- Cu2ZnGaTe4 (I-4): hybrid DFT (HSE06) enthalpy of formation -0.37 eV atom⁻¹